crystal & space group & system & method & remark & result \\
\hline
As1 Li2 P1 S6 & Cm, monoclinic & +3% biaxial strain parallel to (100), zero out-of-plane strain & GW (G₀W₀@PBE) & - & calculated VBM–CBM gap 3.04 eV \\
ScInAlN3 & C2/m & - & WC & doubtful: it includes the strain energy of another functional's geometry & formation energy from the elements -1.14 eV/atom \\